formula  symmetry  functional  result
monoclinic F8 Li2 Ni3  C2/m, monoclinic  HSE  largest sphere-integrated Ni moment magnitude 1.76 Bohr magnetons
trigonal As1 Br2 Ir1  P3m1, trigonal  r2SCAN+rVV10  cell volume per atom 23.9 A^3/atom